Computed values

We ran HSE06 on Cs2KIrH6 [Fm-3m] and found that its Voigt-Reuss-Hill Poisson ratio ν_VRH is 0.279, its longitudinal sound speed in the polycrystalline material is 2.872 km/s, its S-wave velocity of the polycrystalline material is 1.589 km/s and its Debye characteristic temperature from elastic data is 203.4 K. When Pt2P3N [P2_1, monoclinic] is calculated with HSE06 (remark: doubtful), the enthalpy of mixing ΔH_mix from the Pa-3 end members PtN2 and PtP2 is 92.97 meV atom⁻¹ and the hole effective mass (harmonic mean over directions) is 0.248 m₀. We ran r²SCAN on SrCuCrAs2 [F222, orthorhombic] and found that its electronic density of states near the Fermi level (within about 0.4 eV) is 0.379 states/eV per atom, its DOS spin polarization near EF is 90.56 %, its largest normal-mode wavenumber at the simulation cell's Brillouin-zone center is 259.5 1/cm and its largest local spin magnetic moment μ_spin is 3.191 μ_B. When HfTiSn4 [I422] is calculated with optPBE-vdW (remark: doubtful: the cell and its end members may not have kept one structure), the enthalpy of mixing ΔH_mix from the I4/mcm end members HfSn2 and TiSn2 is 7.094 meV atom⁻¹. When Li4OBr2 [I4/mmm, tetragonal] (+1.5% strain applied along the [110] axis) is calculated with r²SCAN (remark: without LO-TO splitting), the top zone-centre optical mode is 530 1/cm. We ran HSE06 on Pt2ZnGa2 [P-3m1] and found that its electronic density of states near the Fermi level (within about 0.2 eV) is 0.232 states/eV per atom, its Voigt–Reuss–Hill shear modulus is 50.23 GPa, its isotropic Young's modulus in the Voigt–Reuss–Hill (VRH) scheme is 135.5 GPa, its elastic constant C11 is 202.5 GPa, its elastic constant C12 is 96.86 GPa and its elastic constant C13 is 125.6 GPa. When Sc4SiSe3 [I4/mmm, tetragonal] ([100] axis strained by +2%, remaining dimensions unchanged) is calculated with HSE06, the electronic density of states near the Fermi level (within about 0.2 eV) is 0.330 states/eV per atom, the E_strained − E_unstrained is 4.950 meV atom⁻¹ and the uniaxial stress (tension positive) is 3.748 GPa. We ran PET-MAD-S 1.6 (machine-learned potential) on Rb2ThBr2I4 [C2/m, monoclinic] and found that its heat of formation is -1.9 eV atom⁻¹. We ran LDA on SnZrSi2O7 [C2, monoclinic] (using the SnZrGe2O7 cell parameters) and found that its calculated lowest direct bandgap is 3.092 eV. We ran WC on Heusler Co2MnTi and found that its net spin moment is 1.2 μB/atom. We ran r²SCAN on Sn4Ge3Pb3 [R3m, rhombohedral] and found that its heat of formation is 0.1 eV atom⁻¹. We ran rSCAN on PbSr3S4 [P4/mmm, tetragonal] and found that its volume is 27 A^3/atom.